[rev-vdW-DF2//r²SCAN+rVV10] a-HfO2 with a surface OH coverage of 6.7 per nm², reaction O-H* + Hf(NMe2)4 → O-Hf(NMe2)3* + HNMe2 (Hf(NMe2)4 = tetrakis(dimethylamido)hafnium) at a full inhibitor layer of butanethiol (bound by BuSH + OH* → C4H9S* + H2O; 3.3 per nm²), less one molecule per cell,, 1.19 nm² supercell (remark: not checked against measurements; one patch of a glass that a learned potential made): reaction energy (from the separated reactants to the adsorbed products) = -1.59 eV
[r²SCAN+rVV10] amorphous AlN, reaction Al-N + H2 → Al-H + H-N of one molecule with one Al-N bond, at one 1.79 Å bond picked for a low product, with the attacked Al bonded to 4 N, and the leaving N to 3 Al at angles of 107° and 136° to the bond (remark: this method missed its lab check on reaction energies; a learned potential made the glass; other bonds change too; the search is unsure in glasses with a metal; the attacked bond doesn't fully break): reaction energy (from the free gas and the empty glass, negative if favourable) = -0.97 eV